1. monoclinic Sr$_2$GeNAs (space group P2$_1$/m): PET-MAD-S 1.6 (machine-learned potential) formation energy -0.90 eV/atom